Calculated properties

Calculations on La2AgZn3 [P-6m2] with PET-OMAD-S (machine-learned potential) (remark: doubtful: it relaxed to a cell whose proportions differ from the given one's by over 8%) yield a volume of 21.4 Å³ per atom.
Calculations on Mo3S2Se3Te [No. 8] with PBEsol+DMFT yield a calculated band gap of 0.79 eV.
With r²SCAN+D3(BJ)-ATM, we obtain for Cs2NaInBr6 [Fm-3m] a formation energy of -1.81 eV per atom.
Calculations on wurtzite MgTe [P63mc] (+1.5% biaxial strain in the (0001) plane) with PBEsol (remark: without LO-TO splitting) yield a highest zone-center phonon of 253 cm⁻¹.
Calculations on ScSn3C3N [No. 6] with HSE06 yield a density of 5.998 g/cm³, a mean distance to the nearest neighbour of 2.145 Å, a lattice constant a of 5.698 Å, a lattice constant b of 3.563 Å, a lattice constant c of 6.153 Å and a β of the conventional cell of 90.27 °.
In experiments on SiO2 (alpha, P3121), the formation enthalpy is -910.94 kJ/mol (298 K). With r²SCAN+D3(BJ), we obtain for silicon(IV) oxide [No. 182] a formation energy of -3.01 eV per atom.
With PBEsol, we obtain for rubidium iodate [No. 160] (remark: without LO-TO splitting) a highest zone-center phonon of 703 cm⁻¹.
With MACE-MPA-0+D3(BJ) (machine-learned potential), we obtain for InGa5B2Sb8 [No. 160] (-2% uniaxial strain along [11-20]) an energy relative to the unstrained cell of 2.020 meV/atom and a uniaxial stress, positive in tension of -1.205 GPa.
Calculations on Hg3Cd3SeTe5 [No. 156] with LDA yield a volume of 32.5 Å³ per atom.
With MACE-MPA-0 (machine-learned potential), we obtain for MgNiTh2N4 [No. 25] (remark: doubtful: it relaxed to a cell whose proportions differ from the given one's by over 8%) a volume of 15.4 Å³ per atom.
Calculations on MgIrCuGa [No. 216] with HSE12s (remark: without LO-TO splitting) yield a highest zone-center phonon of 312 cm⁻¹.
With PET-OMat-S (machine-learned potential), we obtain for ordered W0.5Mo0.5Si2 [No. 123] a volume of 13.6 Å³ per atom.